compound & space group & system & method & atomic volume [Å³/atom] \\
\hline
tetragonal TiMo7 & P4/mmm & - & EAM (force field) & 15.8 \\
rhombohedral Ba2ScBiO6 & R-3 & -2% biaxial strain in the (0001) plane & DFT-PBEsol & 14.2 \\